{"formula": "Hf4ScN4", "sg": "I4/m, #87", "xc": "Meep, on r²SCAN", "wire-grid extinction ratio (ER) at λ = 365 nm [dB]": 14.7, "wire-grid polarizer transmittance at 365 nm [%]": 59}
{"formula": "monoclinic CoGe", "sg": "C2/m", "xc": "r2SCAN", "calculated density [g/cm^3]": 8.43, "signed distance to the hull of all other phases (positive above) [meV/atom]": 58, "atomization energy per atom [eV atom⁻¹]": 4.35, "DOS at the Fermi level [per eV per atom]": 0.48, "experiment": "density 8.24 g/cm³ (Ni3Sn4 type, pycnometric)"}
{"formula": "RuNaO3", "sg": "Pnma, #62", "xc": "r2SCAN", "maximum on-site magnetic moment [Bohr magnetons]": 1.29, "μ0M [T]": 0.00, "ferromagnetic stabilization energy relative to the lowest competing magnetic order [meV per magnetic atom]": -151}
{"formula": "ThGe (1 0 0)", "sg": "Fm-3m, #225", "xc": "r2SCAN", "E_surf [J m-2]": 0.9}
{"formula": "PaU3MoRe", "sg": "P3m1", "case": "(10-11) surface", "xc": "r²SCAN+rVV10", "E_surf [J m-2]": 2.6}
{"formula": "MoTi2C2N", "sg": "P2_1/m, #11", "xc": "r2SCAN", "net magnetization [μB/atom]": 0.0}
{"formula": "MoWCuO7", "sg": "P-1, #2", "xc": "HSE06", "computed minimum direct band gap [eV]": 2.86}
{"formula": "MoGeAs", "sg": "Pnma, #62", "xc": "HSE06", "atomic volume [Å^3/atom]": 16}
{"formula": "orthorhombic-I zirconium dioxide (1 1 1)", "sg": "Pbca, #61", "xc": "r2SCAN", "E_surf [J m-2]": 1.5, "experiment": "ZrO2 (monoclinic, P21/c): mean surface energy 3.4 J/m² (surface enthalpy, anhydrous surface, averaged over facets, calorimetry on nanoparticles)"}
{"formula": "FeSc(BO3)2", "sg": "R-3", "xc": "r²SCAN+U", "maximum on-site magnetic moment [Bohr magnetons]": 4.09, "μ0M [T]": 0.00, "ferromagnetic stabilization energy relative to the lowest competing magnetic order [meV per magnetic atom]": -3}
{"formula": "PdSm2BaO5", "sg": "P4/mbm, #127", "xc": "r2SCAN", "r2SCAN-BTE κl ∥ a at 300 K [W m⁻¹ K⁻¹]": 3.04, "κL along b at 300 K (r2SCAN, phonon BTE) [W m⁻¹ K⁻¹]": 3.04, "c-axis lattice thermal conductivity at 300 K from the Boltzmann transport equation with r2SCAN [W m⁻¹ K⁻¹]": 3.65, "phonon mean free path at 50% cumulative lattice thermal conductivity at 300 K (BTE, r2SCAN) [nm]": 12.1, "r2SCAN-BTE orientationally averaged lattice thermal conductivity at 300 K in the isotopically pure limit [W m⁻¹ K⁻¹]": 3.28, "proportion of heat-carrying phonon scattering due to four-phonon interactions in an r2SCAN BTE calculation at 300 K [%]": 9.0}
{"formula": "Mg3Ga3N5", "sg": "R3m", "xc": "HSE06", "computed bandgap energy [eV]": 2.3}
{"formula": "In6Er7Tl3O24", "sg": "R-3, #148", "xc": "r2SCAN", "Fröhlich electron–LO-phonon coupling constant α for the conduction band": 1.20, "large-polaron binding energy Ep (electrons) [meV]": 79.6, "effective mass of the large electron polaron [m0]": 0.381, "⟨ħω_LO⟩ [meV]": 65, "high-frequency dielectric constant ε∞ used in the polaron model": 4.39, "static dielectric constant used in the polaron calculation": 12.7}
{"formula": "rock-salt ScN", "sg": "Fm-3m", "xc": "r²SCAN's bands fitted to HSE06's (with spin-orbit coupling)", "input bandgap (HSE06+SOC) [eV]": 0.91}
{"formula": "PtNi4Ta2", "sg": "C2/m, #12", "xc": "r2SCAN", "atomic volume [Å^3/atom]": 13}
{"formula": "AlNb2Sc2C3", "sg": "P6_3/mmc, #194", "xc": "PBEsol", "shear modulus [GPa]": 107, "Young's modulus E [GPa]": 262}
{"formula": "InCaO2", "sg": "R-3m, #166", "xc": "r2SCAN", "atomic volume [Å^3/atom]": 14}
{"formula": "Zn2CdRb2GeTe6", "sg": "C2/c, #15", "xc": "HSE06", "computed bandgap energy [eV]": 1.3}
{"formula": "BeB2O4", "sg": "R-3, #148", "xc": "r2SCAN", "calculated density [g/cm^3]": 3.16, "signed distance to the hull of all other phases (positive above) [meV/atom]": -25, "atomization energy per atom [eV atom⁻¹]": 6.64}
{"formula": "YGaB2O6", "sg": "R-3, #148", "xc": "r2SCAN", "calculated density [g/cm^3]": 4.53, "signed distance to the hull of all other phases (positive above) [meV/atom]": 11, "atomization energy per atom [eV atom⁻¹]": 6.49}
{"formula": "AlFe5B2", "sg": "I4/mcm, #140", "xc": "r2SCAN", "calculated density [g/cm^3]": 6.68, "signed distance to the hull of all other phases (positive above) [meV/atom]": 93, "atomization energy per atom [eV atom⁻¹]": 5.07, "DOS at the Fermi level [per eV per atom]": 0.51}
{"formula": "Ga2CaN2", "sg": "R-3m, #166", "xc": "r2SCAN", "bulk modulus [GPa]": 135}
{"formula": "Ta3MgCu4O12", "sg": "R3, #146", "case": "temperature: 300", "xc": "Boltzmann equation in PET-OMat, on a structure that the potential relaxed and DFT didn't", "coherence fraction κC/κL at 300 K (MLIP, BTE) [%]": 23.36, "relative contribution of four-phonon processes to the scattering of heat-carrying modes at 300 K, from the Boltzmann transport equation with a machine-learned potential [%]": 6.4, "phonon mean free path at which the normalized cumulative κL reaches 0.5 (BTE with an MLFF, T = 300 K) [nm]": 14.4, "BTE-calculated a-axis lattice thermal conductivity κL at T = 300 K using a machine learning potential (MLP) [W m⁻¹ K⁻¹]": 2.32, "lattice thermal conductivity along the b axis at 300 K from the Boltzmann transport equation with a machine-learning potential [W m⁻¹ K⁻¹]": 2.32, "κL along c at 300 K (MLIP-BTE) [W m⁻¹ K⁻¹]": 3.06}
{"formula": "LuB3O6", "sg": "P6_3/mmc, #194", "xc": "HSE06", "optical permittivity ε_opt": 2.21, "lowest Γ-point optical vibrational wavenumber [cm^-1]": 18, "ω_max(Γ) with LO–TO splitting [cm^-1]": 1541}